DFT results

NbSi4C5 (I-4m2) / PBEsol / density of states within about 0.2 eV of the Fermi level 0.273 states/eV per atom / shear modulus (Hill average) 108.3 GPa / Young's modulus (Hill average) 277.7 GPa / elastic constant C11 434.9 GPa / elastic constant C12 46.68 GPa / elastic constant C13 147.3 GPa
YC (R-3m), on the lattice of YB / r²SCAN / lowest optical phonon at the zone centre (negative if imaginary) -478.3 cm⁻¹